Calculated properties

DFT-r2SCAN run on TiFeGe (Pnma) finished: plasma frequency ωp = 1.73 eV, RMS Fermi velocity = 2.59 ×10⁵ m/s, product of resistivity and mean free path = 45.9 ×10⁻¹⁶ Ω m², minimum plasma frequency = 1.70 eV, ωp,max = 1.77 eV, ρλ product along the best axis = 43.7 ×10⁻¹⁶ Ω m²
DFT-r2SCAN run on Zr4TaIn3 (I4/mmm) finished: plasma frequency ωp = 1.87 eV, RMS Fermi velocity = 2.92 ×10⁵ m/s, product of resistivity and mean free path = 43.0 ×10⁻¹⁶ Ω m², minimum plasma frequency = 1.68 eV, ωp,max = 1.95 eV, ρλ product along the best axis = 38.5 ×10⁻¹⁶ Ω m²